Calculated properties

crystal	space group	case	theory	result	measured
intermetallic V2Ga5	No. 127	-	r²SCAN	calculated band gap 0.0 eV	band gap = 0 eV (Mn2Hg5 type, a metal, no gap)
Mg7SiN6	No. 72	(103) facet	r²SCAN	surface energy 1.6 J/m²	-